{"formula": "NiAs-type MnSe", "sg": "P63/mmc, #194", "xc": "r2SCAN", "net magnetization [μB per atom]": 0.00}
{"formula": "Mg3O(OH)4", "sg": "P-3m1", "xc": "HSE06", "computed minimum direct band gap [eV]": 5.84}
{"formula": "UPt3", "sg": "P63/mmc, #194", "xc": "r2SCAN", "E_form [eV atom⁻¹]": -0.88}
{"formula": "Ti4SiC3", "sg": "P63/mmc, #194", "xc": "r2SCAN", "modulus of rigidity (G) [GPa]": 161.6, "tensile modulus [GPa]": 384}